Calculated properties

[LDA] Ga2Mn2Sc2C (C2/m), 20 GPa: density of states within about 0.2 eV of the Fermi level = 0.520 states/eV per atom
[HSE06] ZnRb2GeSe4 (P4/nbm): formation energy = -0.91 eV/atom
[r2SCAN] AlCo2Si2 (P-3m1), shear strain of +1.12% between the [1-100] and [11-20] directions: mean distance to the nearest neighbour = 2.268 Å, shortest distance from Co to its first shell of neighbours = 2.246 Å, longest distance from Co to its first shell of neighbours = 2.705 Å
[r2SCAN] wurtz-stannite GaCd2AgS4, -1.2% axial strain in the [001] direction: hole mass (harmonic mean over directions) = 0.524 m_e, energy relative to the unstrained cell = 0.877 meV/atom, uniaxial stress, positive in tension = -0.883 GPa
[PBEsol+DMFT] CrTi4N4 (I4/m): largest lasting moment of a d shell in the paramagnet = 0.891 μB, largest instantaneous moment of a d shell = 2.157 μB, mass enhancement of the quasiparticles = 1.612
[rev-vdW-DF2] PbGe3Se6 (Pm) (remark: doubtful: it relaxed to a cell whose proportions differ from the given one's by over 8%): volume = 23.9 Å³/atom
[r2SCAN] Zn4Co3 (R-3m), using the Ir3Zn4 cell parameters (remark: doubtful: a control may not isolate what it is meant to, or may not be quite as described): density of states within about 0.2 eV of the Fermi level = 0.648 states/eV per atom, spin polarisation near the Fermi level = -52.19 %, elastic constant C11 = 90.55 GPa, elastic constant C12 = 55.00 GPa, elastic constant C13 = 2.09 GPa, elastic constant C33 = 108.2 GPa
[PBEsol] Zr5TeS3 (Cm): formation energy = -1.28 eV/atom
[PBEsol] Cr2Ca2O5 (P4/mmm) (remark: not the ground state): lowest optical phonon at the zone centre (negative if imaginary) = -91.31 cm⁻¹
[PBEsol] TaTiScO6 (P-31c): bulk modulus = 183 GPa
[r2SCAN] Ag7Cu3 (C2/m): lattice constant a = 9.587 Å, lattice constant b = 2.883 Å, lattice constant c = 11.36 Å, density = 10.10 g/cm³, mean distance to the nearest neighbour = 2.681 Å, β of the conventional cell = 97.56 °
[r2SCAN] Pt2Si (P-62m): density of states within about 0.2 eV of the Fermi level = 0.199 states/eV per atom
[HSE06] CuAlSSe (C2/m): volume = 18.3 Å³/atom
[r2SCAN] Hf2CrMoN2 (Amm2) (remark: doubtful: the run may have ended in a false, metastable or unconverged electronic or spin state): magnetic moment = 0.46 μB/atom
[TASK] CdLaPSe (R-3m): electron effective mass = 0.26 m_e
[HSE06] ordered Cs0.5Rb1.5PdH4 (P-4): calculated band gap = 4.28 eV